Computed values

Formula & Space group & Case & Method & Formation energy ΔEf of the ionised Mg dopant at the VB maximum [eV] \\
\hline
Bi₄As₂Se₃ & #164 & Mg substitutional on Bi & derived from HSE06, and from a hydrogen-like model (on r2SCAN+rVV10's band mass), and from the study of a defect (r2SCAN+rVV10, against HSE06's band edges) & 1.06 \\